Computed values

Within DFT (r2SCAN), Ga3CuY in I4mm is found to have an unscreened Drude ħω_p of 4.79 eV, a minimum unscreened ħω_p over polarizations of 3.59 eV, a lowest plasmon energy ħω_pl of 14.19 eV, a percentage of solar radiation absorbed by an opaque slab of 39 %, a daylight transmittance of a 10 nm film of 15 % and a bandwidth of hyperbolic dispersion of 0.00 eV.
Within DFT (r2SCAN), GaY2Si2 in Immm is found to have an unscreened Drude ħω_p of 4.40 eV, a minimum unscreened ħω_p over polarizations of 3.12 eV, a lowest plasmon energy ħω_pl of 14.76 eV, a percentage of solar radiation absorbed by an opaque slab of 46 %, a daylight transmittance of a 10 nm film of 23 % and a bandwidth of hyperbolic dispersion of 0.00 eV.
ZrSc6S8 in Fm-3m was studied in DFT (r2SCAN), where its unscreened Drude ħω_p equals 4.50 eV, its lowest plasmon energy ħω_pl equals 2.40 eV, its width of the transparent window on the high-energy side of the plasmon equals 0.00 eV, its plasmonic figure of merit −ε′/ε″ at 633 nm equals 1.4, its percentage of solar radiation absorbed by an opaque slab equals 41 % and its daylight transmittance of a 10 nm film equals 82 %.
YPd4Zn2Al in R-3m was studied in DFT (r2SCAN), where its unscreened Drude ħω_p equals 6.04 eV, its minimum unscreened ħω_p over polarizations equals 4.87 eV, its lowest plasmon energy ħω_pl equals 12.57 eV, its plasmonic figure of merit −ε′/ε″ at 633 nm equals 0.86, its percentage of solar radiation absorbed by an opaque slab equals 32 % and its daylight transmittance of a 10 nm film equals 42 %.